First-principles data

Task: estimate the PET-OMAD-S (machine-learned potential) result for Ag₂ZnGeSe₃S in Cm, No. 8.
Answer: G_VRH 18.25 GPa, Young's modulus E in the Hill approximation 49.61 GPa, ω_max(Γ) of the simulation cell 333.6 cm^-1, energy relative to the composition-weighted average of Ag₂ZnGeS₄ and Ag₂ZnGeSe₄ in their I-42m forms 2.407 meV per atom, polycrystalline Poisson's ratio ν (Hill average) 0.359 and longitudinal wave velocity of the polycrystalline aggregate 3.870 km/s

Q: What does SevenNet-0 (machine-learned potential) give for PtAlO₂ in R-3m, No. 166?
A: The G_VRH is 72.76 GPa, the Young's modulus E in the Hill approximation is 194.1 GPa, the stiffness matrix element C11 is 281.9 GPa, the stiffness matrix element C12 is 157.3 GPa, the stiffness matrix element C13 is 90.83 GPa and the stiffness matrix element C33 is 544.7 GPa.

Task: estimate the PET-OMAD-S (machine-learned potential) result for CuIn₄AlTe₈ in P-42m, No. 111.
Answer: G_VRH 15.53 GPa, Young's modulus E in the Hill approximation 39.19 GPa, stiffness matrix element C11 39.23 GPa, stiffness matrix element C12 18.01 GPa, stiffness matrix element C13 22.89 GPa and stiffness matrix element C33 42.27 GPa

Q: What does MACE-MPA-0 (machine-learned potential) give for BeInAlSe4 in I-4?
A: The G_VRH is 22.82 GPa, the Young's modulus E in the Hill approximation is 57.94 GPa, the stiffness matrix element C11 is 60.18 GPa, the stiffness matrix element C12 is 29.20 GPa, the stiffness matrix element C13 is 34.03 GPa and the stiffness matrix element C33 is 62.94 GPa.

Task: estimate the MACE-MPA-0 (machine-learned potential) result for Ti₃Ir₂NiGa₃ in P-62m, No. 189.
Answer: G_VRH 64.66 GPa, Young's modulus E in the Hill approximation 169.0 GPa, stiffness matrix element C11 240.7 GPa, stiffness matrix element C12 115.3 GPa, stiffness matrix element C13 107.1 GPa and stiffness matrix element C33 186.3 GPa

Task: estimate the PET-OMat-S (machine-learned potential) result for AuSbTe in C2/c, No. 15.
Answer: G_VRH 19.98 GPa, Young's modulus E in the Hill approximation 50.07 GPa, polycrystalline Poisson's ratio ν (Hill average) 0.253, longitudinal wave velocity of the polycrystalline aggregate 2.594 km/s, polycrystalline transverse sound velocity 1.492 km/s and θD from the mean sound velocity 163.4 K

Q: What does PBEsol give for CsSrTlCl6 in P312?
A: The G_VRH is 4.03 GPa, the Young's modulus E in the Hill approximation is 10.87 GPa, the stiffness matrix element C11 is 22.34 GPa, the stiffness matrix element C12 is 14.43 GPa and the stiffness matrix element C13 is 8.85 GPa.

Q: What does LDA give for SnSi₅ in Cmc2₁, No. 36?
A: The G_VRH is 38.06 GPa, the Young's modulus E in the Hill approximation is 97.21 GPa, the polycrystalline Poisson's ratio ν (Hill average) is 0.277, the Vickers hardness (empirical model) is 5.747 GPa and the longitudinal wave velocity of the polycrystalline aggregate is 6.309 km/s.

Q: What does PET-OMAD-S (machine-learned potential) give for half-Heusler ZrRhSb?
A: The G_VRH is 57.82 GPa, the Young's modulus E in the Hill approximation is 151.3 GPa, the stiffness matrix element C11 is 205.8 GPa, the stiffness matrix element C12 is 94.76 GPa, the stiffness matrix element C44 is 59.40 GPa and the polycrystalline Poisson's ratio ν (Hill average) is 0.309.

Task: estimate the PET-OMAD-S+D3(BJ) (machine-learned potential) result for ordered Li₂S₀.₅Se₀.₅ in R-3m, No. 166.
Answer: G_VRH 31.18 GPa, Young's modulus E in the Hill approximation 74.63 GPa, stiffness matrix element C11 83.37 GPa, stiffness matrix element C12 20.24 GPa, stiffness matrix element C13 19.11 GPa and stiffness matrix element C33 85.81 GPa

Q: What does r2SCAN give for ScWN₃ in P2₁/m, No. 11?
A: The G_VRH is 61.78 GPa, the Young's modulus E in the Hill approximation is 161.9 GPa, the polycrystalline Poisson's ratio ν (Hill average) is 0.311, the longitudinal wave velocity of the polycrystalline aggregate is 5.889 km/s, the polycrystalline transverse sound velocity is 3.087 km/s and the θD from the mean sound velocity is 427.8 K.

Q: What does PET-OMat-S (machine-learned potential) give for Ce₃CoSn in Pm-3m, No. 221?
A: The G_VRH is 18.27 GPa, the Young's modulus E in the Hill approximation is 49.49 GPa, the stiffness matrix element C11 is 72.22 GPa, the stiffness matrix element C12 is 49.08 GPa, the stiffness matrix element C44 is 24.81 GPa and the polycrystalline Poisson's ratio ν (Hill average) is 0.355.